Simulation summary

## aluminum antimonide (AlSb) in F-43m
HSEsol results
calculated band gap: 1.68 eV
experiment: band gap 1.62 eV (cubic, 298 K)

## sudburyite (palladium antimonide) in P63/mmc, (20-21) surface
r2SCAN+rVV10 results
work function: 4.68 eV

## Th2Mg2C3 in I213
r2SCAN+rVV10 results
calculated band gap: 0.23 eV

## YRbO2 in P63/mmc
r2SCAN+rVV10 results
calculated band gap: 4.35 eV

## Ga6PtK in P4/mmm, (102) surface
PBEsol results
remark: perhaps lowered by a distortion
surface energy: 0.80 J/m²

## IrNiMg in Imma
r2SCAN results
bulk modulus: 176 GPa

## W2Rb3O8 in P2/c
r2SCAN results
remark: the magnetic order is undecided
net magnetic moment: 0.08 μB per atom

## CaO3 in P-421m, (110) surface
r2SCAN+rVV10 results
remark: may be polar
surface energy: 1.18 J/m²

## BiLa3O3 in P42/mnm
r2SCAN results
formation energy: -3.02 eV per atom

## Hg2Ti9C6F4 in P-31m
PBEsol results
shear modulus: 35 GPa
Young's modulus: 90 GPa

## Pd2Zr3Hf in Fd-3m
r2SCAN results
formation energy: -0.43 eV per atom

## AlNbCo2 in P63/mmc
r2SCAN results
density: 7.23 g/cm³
energy above competing phases: 165 meV/atom
cohesive energy: 5.16 eV/atom
states at Fermi level: 0.11 per eV per atom